DFT results

1. AuAlSiSe₄ in I4̄, No. 82: r2SCAN V/N 24.2 Å3/atom
2. HfZrSbAs in P6̄m2, No. 187: PET-OMat-S (machine-learned potential) V/N 22.3 Å3/atom
3. AlIn₅N₅As in P6̄m2, No. 187: r2SCAN+rVV10 computed energy band gap 0.00 eV
4. ordered Tl₂S₀.₅Se₀.₅ in C2/m, No. 12, biaxial ε_∥ = -1.6%, (010) plane: HSE03 density of electronic states g(E) within roughly 0.2 eV on either side of the Fermi level 0.053 states/eV per atom
5. ZrRhAs in P4/nmm, No. 129: r2SCAN crystallographic density D_x 7.457 g cm⁻³, mean NN distance 2.698 Å, cell length a 4.629 Å, cell parameter along the c axis 5.592 Å, mean Rh-site bond distance (CN = 8) 2.704 Å
6. MgGa₂O₄ (magnesium gallium oxide) in Cmce, No. 64: DD-RSH-CAM computed lowest direct band-gap energy E_dir 5.503 eV
7. KZrTe₂ in R3m, No. 160: PBEsol density of electronic states g(E) within roughly 0.2 eV on either side of the Fermi level 0.522 states/eV per atom, mean magnitude of the group velocity on the Fermi surface 4.234 10⁵ m/s, G_Hill 21.31 GPa, Hill-averaged Young's modulus 53.88 GPa, C11 63.20 GPa, C12 21.90 GPa
8. Pb₃SnSeTe₂S in Pmm2, No. 25, biaxial ε_∥ = +0.8%, (001) plane: evGW0@r2SCAN (remark: doubtful: the k-points may have missed a band edge, or a crossing of bands) computed lowest direct band-gap energy E_dir 0.479 eV